First-principles data

When orthorhombic Rb2HgTe2 (space group Ibam, orthorhombic) is calculated with r2SCAN+rVV10, the wavenumber of the lowest optical phonon at the Γ point is 39 cm⁻¹ and the highest optical phonon frequency for q → 0 including the nonanalytic term is 134 cm⁻¹.

We ran r2SCAN+rVV10 on tetragonal lithium tetrafluoroborate (space group I-4, tetragonal) and found that its wavenumber of the lowest optical phonon at the Γ point is 72 cm⁻¹ and its highest optical phonon frequency for q → 0 including the nonanalytic term is 1156 cm⁻¹.

When CuAu-ordered In0.5Ga0.5P is calculated with r2SCAN+rVV10, the wavenumber of the lowest optical phonon at the Γ point is 83 cm⁻¹ and the highest optical phonon frequency for q → 0 including the nonanalytic term is 371 cm⁻¹.

We ran r2SCAN+rVV10 on tetragonal lithium trifluoroberyllate (space group P-421c, tetragonal) and found that its wavenumber of the lowest optical phonon at the Γ point is 32 cm⁻¹ and its highest optical phonon frequency for q → 0 including the nonanalytic term is 972 cm⁻¹.

When trigonal PbNb2CCl2 (space group P-3m1, trigonal) is calculated with r2SCAN+rVV10, the wavenumber of the lowest optical phonon at the Γ point is -17 cm⁻¹ and the maximum zone-center phonon frequency without the nonanalytic correction is 693 cm⁻¹.

When AgSb2Se3Cl (space group C2/m) is calculated with r2SCAN+rVV10, the wavenumber of the lowest optical phonon at the Γ point is 21 cm⁻¹ and the highest optical phonon frequency for q → 0 including the nonanalytic term is 225 cm⁻¹.

When InI (space group Cmcm) is calculated with r2SCAN+rVV10, the wavenumber of the lowest optical phonon at the Γ point is 20 cm⁻¹, the highest optical phonon frequency for q → 0 including the nonanalytic term is 110 cm⁻¹ and the average frequency of the IR-active modes is 44 cm⁻¹.

When RbSbTe2 (space group R-3m) is calculated with r2SCAN+rVV10, the wavenumber of the lowest optical phonon at the Γ point is 54 cm⁻¹ and the highest optical phonon frequency for q → 0 including the nonanalytic term is 165 cm⁻¹.

When Tl2Bi2SnO6 (space group P-3) is calculated with r2SCAN+rVV10, the wavenumber of the lowest optical phonon at the Γ point is 48 cm⁻¹, the highest optical phonon frequency for q → 0 including the nonanalytic term is 606 cm⁻¹ and the average frequency of the IR-active modes is 135 cm⁻¹.

We ran r2SCAN+rVV10 on monoclinic RbB2F7 (space group C2, monoclinic) and found that its wavenumber of the lowest optical phonon at the Γ point is 54 cm⁻¹ and its highest optical phonon frequency for q → 0 including the nonanalytic term is 1296 cm⁻¹.

We ran r2SCAN+rVV10 on orthorhombic AgBiCdSe3 (space group Imm2, orthorhombic) and found that its wavenumber of the lowest optical phonon at the Γ point is 20 cm⁻¹ and its highest vibrational frequency is 167 cm⁻¹.

When tetragonal KNa2PO4 (space group I-42m, tetragonal) is calculated with r2SCAN+rVV10, the wavenumber of the lowest optical phonon at the Γ point is 137 cm⁻¹ and the highest optical phonon frequency for q → 0 including the nonanalytic term is 1083 cm⁻¹.

We ran r2SCAN+rVV10 on SbSeI (space group Pnma) and found that its wavenumber of the lowest optical phonon at the Γ point is 25 cm⁻¹, its highest optical phonon frequency for q → 0 including the nonanalytic term is 223 cm⁻¹ and its average frequency of the IR-active modes is 42 cm⁻¹.

When orthorhombic Cs3BAs2 (space group Immm, orthorhombic) is calculated with r2SCAN+rVV10, the wavenumber of the lowest optical phonon at the Γ point is 10 cm⁻¹ and the highest optical phonon frequency for q → 0 including the nonanalytic term is 1028 cm⁻¹.

We ran r2SCAN+rVV10 on cubic KTlCl2 (space group Fm-3m, cubic) and found that its wavenumber of the lowest optical phonon at the Γ point is 68 cm⁻¹, its highest optical phonon frequency for q → 0 including the nonanalytic term is 192 cm⁻¹ and its average frequency of the IR-active modes is 78 cm⁻¹.

We ran r2SCAN+rVV10 on rhombohedral CsPb2ClF4 (space group R-3m, rhombohedral) and found that its wavenumber of the lowest optical phonon at the Γ point is 41 cm⁻¹, its highest optical phonon frequency for q → 0 including the nonanalytic term is 441 cm⁻¹ and its average frequency of the IR-active modes is 116 cm⁻¹.

When Bi13O20 (space group R3) is calculated with r2SCAN+rVV10, the wavenumber of the lowest optical phonon at the Γ point is 32 cm⁻¹, the highest optical phonon frequency for q → 0 including the nonanalytic term is 646 cm⁻¹ and the average frequency of the IR-active modes is 84 cm⁻¹.

When orthorhombic antimony telluroiodide (space group Pnma, orthorhombic) is calculated with r2SCAN+rVV10, the wavenumber of the lowest optical phonon at the Γ point is 21 cm⁻¹ and the highest optical phonon frequency for q → 0 including the nonanalytic term is 177 cm⁻¹.

When NaPaO3 (space group R3c) is calculated with r2SCAN+rVV10, the wavenumber of the lowest optical phonon at the Γ point is 116 cm⁻¹ and the highest optical phonon frequency for q → 0 including the nonanalytic term is 791 cm⁻¹.

When elpasolite cesium sodium scandium chloride is calculated with r2SCAN+rVV10, the wavenumber of the lowest optical phonon at the Γ point is 49 cm⁻¹ and the highest optical phonon frequency for q → 0 including the nonanalytic term is 351 cm⁻¹.

When Bi2OS2 (space group P4/nmm) is calculated with r2SCAN+D4, the wavenumber of the lowest optical phonon at the Γ point is 24 cm⁻¹ and the highest optical phonon frequency for q → 0 including the nonanalytic term is 513 cm⁻¹.

We ran r2SCAN+rVV10 on Ca5P8 (space group C2/m) and found that its wavenumber of the lowest optical phonon at the Γ point is 96 cm⁻¹ and its highest optical phonon frequency for q → 0 including the nonanalytic term is 499 cm⁻¹.

When hexagonal NbSi2P4H (space group P63/mmc, hexagonal) is calculated with r2SCAN+rVV10, the wavenumber of the lowest optical phonon at the Γ point is 20 cm⁻¹ and the highest optical phonon frequency for q → 0 including the nonanalytic term is 1097 cm⁻¹.

We ran r2SCAN+rVV10 on GeAsTe2I (space group P3m1) and found that its wavenumber of the lowest optical phonon at the Γ point is -8 cm⁻¹ and its highest optical phonon frequency for q → 0 including the nonanalytic term is 199 cm⁻¹.